{"compound": "La2Pd5P2", "space_group": "P4/mmm", "system": "neutral C interstitial, 36-atom cell, from the pure elements", "method": "PET-OMAD-S (machine-learned potential)", "defect formation energy [eV]": 1.46}
{"compound": "Ba2Cu2CoO2S2", "space_group": "I4/mmm", "system": "neutral Co vacancy, 36-atom supercell", "method": "GGA-PBEsol", "density of states within about 0.4 eV of the Fermi energy [states/eV per atom]": 0.409, "spin polarisation in the vicinity of the Fermi level [%]": -53.02, "net magnetic moment of the simulation cell (spin only) [Bohr magnetons]": 6.397, "maximum site-projected spin moment [Bohr magnetons]": 1.974}
{"compound": "SrPt2In3", "space_group": "Cmcm", "method": "GGA-PBEsol", "remark": "without LO-TO splitting", "ω_max(Γ) [cm^-1]": 201}
{"compound": "SnSiGe2", "space_group": "P3m1", "system": "Bi atom occupying a Sn lattice site (next to 4 Ge), x_Bi = 25%", "method": "revTPSS", "density of states within about 0.4 eV of the Fermi energy [states/eV per atom]": 0.218}
{"compound": "FeCoPtNi5", "space_group": "P4/mmm", "method": "GGA-PBEsol", "lattice parameter a [angstrom]": 3.551, "c [angstrom]": 7.086}
{"compound": "Pb4S3", "space_group": "C2/m", "method": "HSE", "calculated E_gap [eV]": 0.00}
{"compound": "MgBe2S3 (010)", "space_group": "Cc", "system": "slab thickness = 16.4 Å", "method": "PBEsol+D3(BJ)", "ionization energy [eV]": 6.08}
{"compound": "CaYS2", "space_group": "P63/mmc", "method": "r²SCAN", "density of states within about 0.4 eV of the Fermi energy [states/eV per atom]": 0.338}
{"compound": "TaPt3S4Se4", "space_group": "P3m1", "system": "I atom occupying a S lattice site (site 4 of 4), substitution level 1/12", "method": "MS1", "remark": "doubtful: it includes the strain energy of another functional's geometry", "substitution energy E_sub [eV]": 0.52}
{"compound": "Mg2Pd8Zn", "space_group": "P4/mmm", "method": "rev-vdW-DF2", "density of states within about 0.4 eV of the Fermi energy [states/eV per atom]": 0.739}
{"compound": "Nb3Te4", "space_group": "P63/m", "system": "Bi atom occupying a Nb lattice site, substitution level 1/12", "method": "r²SCAN", "c [angstrom]": 3.724, "average distance from the dopant site to its 8 nearest neighbors [angstrom]": 3.123, "volumetric strain based on volume per atom [%]": 4.323}
{"compound": "Pd3CuAgSb", "space_group": "Pm", "method": "optB88-vdW", "density of states within about 0.4 eV of the Fermi energy [states/eV per atom]": 0.368}